Computed values

compound  case  functional  remark  core-level F 1s binding-energy shift (relative to F bonded to Ga in gaseous GaF3) [eV]  initial-state part of the F 1s shift (relative to F bonded to Ga in gaseous GaF3) [eV]  final-state (screening) part of the F 1s shift (relative to F bonded to Ga in gaseous GaF3) [eV]
hydroxylated (0001) surface of α-Al$_2$O$_3$ with a bridging OH density of 15.3 nm⁻²  F atom (bonded to Ga; accepting an H bond from O; one of 3 alike) of intact adsorbed GaF3, adsorbate coverage of 0.73 per nm²  r2SCAN ΔSCF on r2SCAN+rVV10 geometries  not checked against measurements  -3.12  -1.98  -1.14